| Formula | System | Theory | Remark | Result |
|---|---|---|---|---|
| clean Ir(111) surface | Ti atom (in I2Ti; bonded to 2 I, and to 4 Ir of the surface) of reacted TiI4 (split into I2Ti (on Ir) and 2 × I (on Ir)), coverage 0.98 × 10¹⁴ cm⁻² | PBEsol ΔSCF on r2SCAN+rVV10 geometries | not checked against measurements; other products may be lower; less sure for a transition metal in a compound | core-level Ti 2p3/2 binding-energy shift (relative to Ti bonded to 4 I in gaseous titanium tetraiodide, after adding the adsorbate-free surface's work function) -2.83 eV |
| pristine TiN (100) facet | surface Ti atom (bonded to 5 N, and to C of the adsorbate; level with the adsorbate-free surface's top heavy atom) beside intact adsorbed acetone, coverage 0.86 × 10¹⁴ cm⁻² | RPBE ΔSCF on r2SCAN+rVV10 geometries | its lab check passed, but had no case like this | core-level Ti 2p3/2 binding-energy shift (relative to the substrate's own line) 0.15 eV |